Computed values

crystal, symmetry, functional, mass density [g/cm^3], mean NN distance [angstrom], unit cell dimension a [angstrom], c lattice constant [angstrom], mean Ti-site bond distance (CN = 6) [angstrom]
SnTiSe4, "P-3m1, no. 164", PBE+D3(BJ), 5.753, 2.637, 3.683, 23.71, 2.585